First-principles data

BaRhPdSb₂ (P4/nmm) was studied in r2SCAN, where its colour CIELAB (L*) equals 71, its colour CIELAB (a*) equals 6, its colour CIELAB (b*) equals 6 and its colour CIELAB (C*) equals 9.